Calculated properties

conversion of [Pb(NH3)(H2O)5]²⁺ to [Pb(NH3)2(H2O)3]²⁺ in water with uptake of one NH3 and loss of 2 H2O by r²SCAN-D4/SMD//B3LYP-D4 with 12 explicit outer waters (remark: the same calculation in ωB97M-V/SMD missed its lab check; the method's mean absolute error on like measurements is 2.9 log units) → log10 of the binding constant at 25 °C 3.3
P diffusion in bulk Rh by DFT (r2SCAN) (remark: this method missed its lab check) → migration barrier of the pair of substitutional P and a vacancy on Rh sites 0.75 eV, migration barrier of the P interstitial or interstitialcy 2.13 eV
GaN, Sc_Ga-N_i associate, charge -1, C1 symmetry, local vibrational mode: the highest of 5, an asymmetric N-N-Ga stretch by PBEsol at r²SCAN's lattice (remark: the structure may be metastable in r2SCAN) → harmonic wavenumber 1102 cm-1
monoclinic P21/c HfO2 co-doped with La (6.25%) and Ta (6.25%) on the cation sublattice, epitaxially strained to the (001) plane of the polar phase at +2% biaxial strain, in its own lowest-energy orientation, single Hf28La2Ta2O64 SQS by DFT (LDA) (remark: not checked against measurements) → energy relative to the polar Pca21 film -61.0 meV per formula unit
V2AlC (#194), vacancy-assisted manganese migration, substituting for Al, as a complex with a vacant Al site by PBEsol on r²SCAN geometries (remark: not checked against measurements) → solute-vacancy binding energy (positive if they attract) -0.06 eV
hydroxylated α-Al2O3(0001) termination with 15.3 μ-OH/nm², C atom (in C2H7NSi; bonded to 3 H and N; one of 2 alike) of the adsorbed product of the step O-H* + O-SiH(NMe2)2* → (O)2SiH(NMe2)* + HNMe2 (earlier: SiH(NMe2)3 binds at O-H and loses NMe2 as HNMe2), surface coverage 0.73 nm⁻² by HSE06 ΔSCF on r²SCAN+rVV10 geometries (remark: its lab check passed, but had no case like this; the product may have lower forms) → core-level C 1s binding energy (from the vacuum level of the adsorbate-free surface, calibrated to one measured line) 289.77 eV
V_O defect in amorphous In-Zn oxide, In/Zn = 1/2, simulation cell of 156 atoms, sample ID 5, Fermi level at the conduction band bottom, energies vs. ½O2 by HISS (remark: a learned potential made the glass; not checked against measurements) → formation energy at the most stable site (charge +2) 2.38 eV
amorphous-phase In2O3, one H2 molecule, at one cell's bottleneck, in a ring of 4 In and 4 O atoms, centred 1.81 Å from the nearest atom of the undisturbed glass, closest contact H to O 1.89 Å by PBE0-D3(BJ) on r²SCAN+rVV10 geometries (remark: not checked against measurements; a learned potential made the glass; bonds of the glass change; for the intact gas, which may also react with the glass) → barrier to permeation (highest point of the easiest path through the glass, relative to the free gas) 1.50 eV, barrier to diffusion (highest point of the easiest path through the glass, relative to the lowest site) 0.96 eV
initially bare Si(111), with adatoms and rest atoms (2×2), after adsorbing 1.3 Br per nm², removal of one surface atom as SiBr2(g), 1.53 nm² cell by HSE06//r²SCAN+rVV10 (remark: not checked against measurements; an upper bound) → removal energy (at the easiest site found, with any ligands taken from the surface) 4.04 eV
rutile SnO2, Ir_Sn, charge +2, spin 1/2, about D2h symmetry, nucleus: Ir with 6 O at 1.87 to 1.95 Å, part of the defect and with the most spin by r²SCAN on HSE06 geometries (remark: transition-metal guests' couplings missed their lab check; the orbital term is left out, and may be large; the isotropic part lacks core polarization; in a test radical the isotropic part was over 25% off the all-electron value) → axial ¹⁹³Ir hyperfine coupling b (A∥ = a + 2b) -16.9 MHz
amorphous InGaZnO4 of low density (5.53 g/cm³), O atom (neighbours Zn at 1.98 Å (which has 5 O), Zn at 1.99 Å (4 O), Zn at 2.04 Å (4 O), In at 2.05 Å (5 O)), defect-free, quenched sample 8, 1 eV broadening, energy scale calibrated to ZnO's measured peak by LAK with a full core hole on r²SCAN geometries (remark: not checked against measurements; a learned potential made the glass) → peak cross-section of the O K-edge absorption (1st of 4 peaks) 0.89 Mb, peak cross-section of the O K-edge absorption (2nd of 4 peaks) 0.87 Mb, peak cross-section of the O K-edge absorption (3rd of 4 peaks) 1.00 Mb, peak cross-section of the O K-edge absorption (4th of 4 peaks) 0.35 Mb
hydroxylated (101) face of α-cristobalite SiO2 with 4.9 OH nm⁻² present as single silanols, band of the Hf-O stretch of O bonded to Hf and Si (mixed with the Si-O stretch of O bonded to Hf and Si; one mode per cell) at the reacting site after the step Hf-O-H* + SiH3(NiPr2) → Hf-O-SiH3* + HNiPr2 (earlier: HfCl4 binds at O-H and loses Cl as HCl, then H2O replaces the grafted group's Cl with OH, releasing HCl (three times)), slab model with a cell area of 1.6 nm² by rev-vdW-DF2 (remark: the product may have lower forms) → mean length of the stretching bonds 1.933 Å
cobalt-doped wurtzite ZnO (16.7% of cation sites), zero pressure, single Zn40Co8O48 SQS realization, uniform (no nucleation or domain walls) switching through the layered hexagonal structure by DFT (PBEsol) (remark: not checked against measurements; a structure has almost no gap, so the k-mesh may be too coarse; an electronic state is unsure) → switching barrier 126.1 meV per formula unit, energy of the reversed state relative to the start, with the dopants left in place -0.8 meV per formula unit
gas-phase insertion TiCpCl3 + SiF2 → Ti(SiClF2)CpCl2 by ωB97M-V//ωB97X-D3(BJ) (remark: this method missed its lab check on transition metals' reaction enthalpies) → reaction enthalpy at 298 K -105.7 kJ/mol, Gibbs energy of reaction at 100 °C and 1 bar -35.9 kJ/mol, Gibbs energy of reaction at 200 °C and 1 bar -16.2 kJ/mol, Gibbs energy of reaction at 300 °C and 1 bar 3.5 kJ/mol, Gibbs energy of reaction at 400 °C and 1 bar 23.1 kJ/mol
non-crystalline HfO2 on top of a single WS2 monolayer, O atom (bonded to 2 Hf at 1.89 to 2.07 Å with an angle of 144°; 0.0 Å from the defect's centre; 2.0 Å into the amorphous HfO2 from the interface) at an O dangling bond (backed by one Hf) (charge -1; 2.0 Å into the amorphous HfO2 from the interface) in a stack by r²SCAN ΔSCF on HSE06+D3(BJ) geometries (remark: atoms' shifts narrowly missed their lab check; one small model of the interface) → core-level O 1s binding-energy shift (relative to the mean line inside the amorphous HfO2 without the defect) -1.39 eV
pristine monoclinic HfO2(-111), C atom (in C2H6N; bonded to 3 H and N; one of 2 alike) of the adsorbed product of the step Zr(NMe2)4 → Zr(NMe2)3* + NMe2*, surface coverage 0.76 nm⁻² by PBEsol ΔSCF on r²SCAN+rVV10 geometries (remark: its lab check passed, but had no case like this; the product may have lower forms) → core-level C 1s binding energy (from the vacuum level of the adsorbate-free surface, calibrated to one measured line) 289.91 eV